Calculated properties

PBEsol+U, on the structure from r2SCAN+U, of the electrons alone, at long wavelengths gives Mn₂NbP₁₂ in #15 a birefringence of 0.298 and a refractive index of 4.457. r2SCANh, of the electrons alone, at long wavelengths predicts that cubic HfSrO₃ in #221 has a birefringence of 0.000 and a refractive index of 1.974. r2SCANh, of the electrons alone, at long wavelengths predicts that ZnAsP in Pna21 has a birefringence of 0.118 and a refractive index of 2.971. r2SCAN, of the electrons alone, at long wavelengths predicts that TiHfO₄ in #19 has a birefringence of 0.043 and a refractive index of 2.285. As measured, TiHfO4 (orthorhombic, Pbcn) has a refractive index of 2.08 (film, at 550 nm, as deposited, XPS Hf:Ti 0.48:0.52). r2SCANh, of the electrons alone, at long wavelengths gives TaLiCs₂O₄ in #70 a birefringence of 0.054 and a refractive index of 1.625. r2SCAN0, of the electrons alone, at long wavelengths predicts that K2Hf3O6(O2) in P21/m has a birefringence of 0.103 and a refractive index of 1.748. r2SCAN, of the electrons alone, at long wavelengths predicts that karrooite (Ti₂MgO₅) in #63 has a birefringence of 0.162 and a refractive index of 2.239. In the lab, Ti2MgO5 (Cmcm) shows a refractive index of 2.11 (at 589 nm, least principal value). r2SCAN, of the electrons alone, at long wavelengths predicts that ZrScLaBaO₆ in #146 has a birefringence of 0.066 and a refractive index of 2.130. r2SCAN, of the electrons alone, at long wavelengths predicts that MoHg₄O₅ in #13 has a birefringence of 0.808 and a refractive index of 2.587. r2SCAN, of the electrons alone, at long wavelengths gives Bi₃NaS₅ in #15 a birefringence of 0.443 and a refractive index of 3.137. r2SCAN, of the electrons alone, at long wavelengths predicts that Ba2WO5 in Cmc21 has a birefringence of 0.095 and a refractive index of 1.900. r2SCAN+U, of the electrons alone, at long wavelengths predicts that MoWO₆ in #7 has a birefringence of 0.237 and a refractive index of 2.302. r2SCAN, of the electrons alone, at long wavelengths gives calcite LuBO₃ a birefringence of 0.079 and a refractive index of 1.804. HSE06+D3, of the electrons alone, at long wavelengths predicts that PbSbSeSF in #12 has a birefringence of 0.794 and a refractive index of 2.924. r2SCANh, of the electrons alone, at long wavelengths predicts that Sn₃Zn₂O₈ in #12 has a birefringence of 0.155 and a refractive index of 1.933. r2SCAN, of the electrons alone, at long wavelengths predicts that Li2CN2 in R-3 has a birefringence of 0.082 and a refractive index of 1.502.